Calculated properties

Q: What does PET-OMAD-S (machine-learned potential) give for Pb4CdSe5 in R-3m?
A: The bulk elastic modulus is 51 GPa.

Q: What does r²SCAN+rVV10 give for cubic Ni₂In in Fd3̄m?
A: The near-Fermi-level density of states (DOS, window half-width ≈ 0.2 eV) is 1.183 states/eV per atom.